r2SCAN+rVV10 gives the (001) surface of barium indium arsenide (BaInAs) [Pnma] a work function of 3.5 eV.
G0W0 from r2SCAN, with spin-orbit coupling where it matters, averaged at 300 K, over all directions gives Al2GeSe [I-42d] a G₀W₀ mean hole effective mass mh* of 0.707 m_e.
r2SCAN+rVV10 predicts that CdHg2Se2Te [I-4m2] has a volumetric mass density of 7.22 g/cc, a decomposition energy ΔEd (compound minus competing phases) of 21 meV atom⁻¹ and a cohesive energy of 2.15 eV per atom.
Boltzmann equation in r2SCAN+rVV10 predicts that cesium potassium tin telluride (CsK2SnTe3) [P2_1/c] has a fraction of the phonon thermal conductivity carried by interband tunneling at 300 K (r2SCAN BTE) of 52.00 %, a ratio of maximum to minimum directional lattice thermal conductivity at 300 K from the Boltzmann transport equation with the r2SCAN functional of 1.27, a lowest principal lattice thermal conductivity at 300 K from the phonon Boltzmann equation with r2SCAN force constants of 0.19 W/mK, a mean fractional phonon linewidth at T = 300 K from r²SCAN Boltzmann transport calculations of 7.10 % and an average lattice thermal conductivity at 300 K (r2SCAN+rVV10) of 0.22 W/mK.
Meep, on r2SCAN+rVV10 gives lithium tin telluride (LiSn2Te3) [Immm] an extinction ratio of the wire-grid polariser at a wavelength of 248 nm of 17.2 dB and a transmission of the wire grid at 248 nm of 42 %.
DFT (r2SCAN) predicts that NiHf2N2 [I4/mmm] has a magnetic moment of 0.0 μB per atom.
DFT (r2SCAN) gives yttrium gold germanide (Y4Au3Ge) [Pmm2] a volumetric mass density of 8.88 g/cc, a decomposition energy ΔEd (compound minus competing phases) of 22 meV atom⁻¹, a cohesive energy of 4.78 eV per atom and a total DOS at the Fermi energy of 0.55 per eV per atom.
r2SCAN+rVV10 predicts that NbO5Sb [C2/c] has a heat of formation of -2.2 eV per atom.
DFT (r2SCAN) gives Pd4Au [I4/m] a magnetic moment of 0.3 μB per atom.
HSE06 with spin-orbit coupling where it matters, over all directions predicts that K2Zn5As4 [Cmcm] has an electron effective mass m* of 0.18 m_e.
DFT (r2SCAN) predicts that the Ba-Sr-Ca compound BaSr8Ca4 [I4/m] has a median-to-maximum ratio of the plasma frequencies along the three principal axes of 0.89, a solar absorptivity of a planar surface of 29 %, a luminous transmittance in daylight (10 nm film) of 67 %, a plasmonic figure of merit −ε′/ε″ at 633 nm of 1.89, a R(633 nm) of 74 % and a reflectivity difference ΔR between polarisations at λ = 633 nm of 4 points.
r2SCAN+rVV10 predicts that bismuth magnesium tin oxide (Bi2MgSnO6) [P2_1/c] has a volumetric mass density of 8.63 g/cc, a decomposition energy ΔEd (compound minus competing phases) of 29 meV atom⁻¹ and a cohesive energy of 4.60 eV per atom.
r2SCAN+rVV10 gives CdO6Sb2 [P-31m] an incompressibility of 135 GPa.
r2SCAN+rVV10 predicts that the (310) surface of Nb-Mo compound NbMo3 [Fm-3m] has a specific surface energy of 3.6 J m⁻².
r2SCAN, of the electrons alone, at long wavelengths predicts that lead lutetium selenide (PbLu2Se4) [Pnma] has an index of refraction of 2.871 and a birefringence of 0.019.
DFT (r2SCAN) gives the (100) surface of CNY4 [C2/m] a work function of 4.1 eV.
Boltzmann equation in r2SCAN+U gives silver nickel fluoride (AgNiF5) [C2/c] a relative contribution of phonon coherences to the lattice thermal conductivity at 300 K (BTE, r2SCAN+U) of 23.15 % and a mean relative phonon linewidth at 300 K (r2SCAN+U) of 5.9 %.
DFT (r2SCAN) gives the Mn-Cu-Ga compound MnCuGa [P6_3/mmc] a magnetic moment of 0.0 μB per atom.
r2SCAN+DMFT at 600 K with a fixed double counting, paramagnetic, with an assumed rate for phonons predicts that the Zr-Mn-Sn compound ZrMn6Sn6 [P6/mmm] has an electrical resistivity at 600 K from dynamical mean-field theory of 214 μΩ·cm and a DMFT thermopower in the paramagnetic state at 600 K of -1 uV/K.
DFT (r2SCAN) predicts that Tb4GaS3 [Pm-3m] (remark: 4f levels left out) has a calculated band gap of 0.0 eV.
Measurements on PbLa2Se4 (I-43d) find a band gap of 1.26 eV (p-type). r2SCAN+rVV10 predicts that PbLa2Se4 [I-42d] has a calculated band gap of 2.1 eV.
strained cells' levels (r2SCAN, without spin-orbit coupling) predicts that ordered MgSe0.5S0.5 [R-3m] (temperature: 900, bands: hse06, carriers: electrons, doping: 19) has an electron DP constant of 1.3 eV.
AMSET without the carriers' screening of phonons (r2SCAN's bands fitted to HSE06's, with spin-orbit coupling) gives Mg3HgTe4 [P-43m] an n-type carrier mobility at 900 K computed with AMSET of 41 cm²/Vs, an AMSET power factor at 900 K and optimal electron doping of 6.5 μW/(cm K²), a Seebeck coefficient calculated with AMSET at 900 K and an electron concentration of 10¹⁹ cm⁻³ of -276 uV/K, a ZT at optimal n-type doping (T = 900 K, assumed κL) of 0.43, an electron mobility μe at 900 K along the second-highest-mobility axis (AMSET) of 41 cm²/Vs and a polar optical phonon scattering rate of electrons in the pure crystal at 900 K of 198.4 per ps.
DFT (r2SCAN) gives yttrium scandium oxide (YSc3O6) [Ia-3] a calculated minimum vertical gap between the valence and conduction bands of 4.24 eV.